crystal, space group, case, functional, remark, result
GdAl3C3, P63/mmc, "neutral C-on-Al antisite (3-fold site), 42-atom cell", HSE06, -, D(E) averaged from about 0.4 eV below to about 0.4 eV above E_F 0.060 states/eV per atom; electron spin polarization in an energy window around E_F 39.37 %; total spin magnetic moment of the cell 42.85 μ_B; maximum local spin moment 7.023 μ_B
TaWMo₂, Imm2, "(010) surface, 9.0 Å film", r2SCAN, -, average nearest-neighbor distance 2.687 Å; vertical distance between the film's topmost and bottommost nuclei 6.729 Å; smallest interatomic separation 2.646 Å
LiCo₆Ge₆, P6/mmm, "(101̄1) surface, 3.7 Å film", MACE-MPA-0 (machine-learned potential), -, surface energy σ 1.33 J m-2
copper sulphate (CuSO₄), P2₁/m, "two-dimensional structure, 2 layers", rVV10, not the ground state, maximum local spin moment 0.600 μ_B
Cu₂PdGeSe₄, I4̄2m, "P replacing Se, 1 in 16", PBEsol+DMFT, -, maximum PM-phase persistent d-shell moment 0.190 μ_B; largest equal-time local magnetic moment of any d shell 0.855 μ_B
LiO₂Cl, P4₂/ncm, "two-dimensional structure, 2 layers", HSE06+D3, -, energy of cleavage 0.25 J m-2
H2Cu3O2F4, P21/c, "neutral O vacancy, 44-atom cell, from the pure elements", SevenNet-l3i5 (machine-learned potential), not the ground state, formation enthalpy 2.15 eV
BaCo₂F₆, P3̄1m, -, r²SCAN+rVV10, -, calculated electronic band gap 1.88 eV
Bi2O2ClBr, P4mm, "sheet, 2 layers", r²SCAN+D3(BJ), doubtful, hole effective mass (harmonic mean over directions) 1.083 m0
Si2C, P2/m, "(110) surface, 7.7 Å film", SCAN+rVV10, doubtful: it includes the strain energy of another functional's geometry, surface energy σ 1.80 J m-2
Nb₂Pt₃S₈Se₂, P3̄m1, -, r²SCAN+SOC, -, D(E) averaged from about 0.4 eV below to about 0.4 eV above E_F 0.299 states/eV per atom
Ni₂CuAuTe₈, C2/m, -, r2SCAN, -, D(E) averaged from about 0.4 eV below to about 0.4 eV above E_F 0.522 states/eV per atom; mixing energy relative to NiAuTe₄ and NiCuTe₄ in the P2/m structure 4.252 meV atom⁻¹
CuGa₄, P3₁21, -, PBEsol, -, formation energy -0.04 eV/atom
CrRu₂, C2/m, -, PBEsol, -, θ_D^el 538.3 K
Ta5Pd, P-1, -, EAM (force field), -, V/N 17.9 Å^3/atom
Ba₃SrTa₂O₉, P3̄m1, "H replacing O (6-fold site), 1 in 27", r2SCAN, -, calculated largest gap near E_F 4.052 eV; calculated E_gap (HOMO-LUMO) 0.000 eV
Mn5Fe2Ni3, Cmmm, "(110) surface, 4.6 Å film", r2SCAN, doubtful: this method may have relaxed the cell to another structure than the given one, D(E) averaged from about 0.2 eV below to about 0.2 eV above E_F 0.574 states/eV per atom; electron spin polarization in an energy window around E_F -27.59 %; maximum local spin moment 4.056 μ_B
Ir₃Pt, P4/mmm, "Fe replacing Pt, 1 in 8", BEEF-vdW, -, ΔE_sub -0.46 eV
ScAgV₂O₇, C2, "neutral O vacancy defect (site 3 of 4), 33-atom cell", PBEsol, -, maximum host-atom displacement Δr_max 0.966 Å
VCrIr₆, P6̄m2, "neutral Ir vacancy defect (site 1 of 2), 24-atom cell", SCAN, -, D(E) averaged from about 0.4 eV below to about 0.4 eV above E_F 0.639 states/eV per atom
USiSe, I4/mmm, "(100) surface, 5.8 Å film", LDA, -, magnetic moment per atom 0.60 μB per atom
AuCr4GaS8, F-43m, -, r2SCAN, not the ground state, maximum local spin moment 2.892 μ_B
Cd₃Hg₃S₄Se₂, P3m1, "As replacing Se (next to 4 Cd), 1 in 6", PBEsol, "doubtful: the moment doesn't fit the electron count, so bands are partly filled on this k-mesh", total spin magnetic moment of the cell 0.691 μ_B; maximum local spin moment 0.101 μ_B
IrNiSe₄, C2/m, -, HSE03, -, D(E) averaged from about 0.4 eV below to about 0.4 eV above E_F 0.320 states/eV per atom